Computed values

| crystal | space group | functional | magnetic moment per atom [μB per atom] |
|---|---|---|---|
| Pb4Lu2O7 | Iba2 | r2SCANh | 0.00 |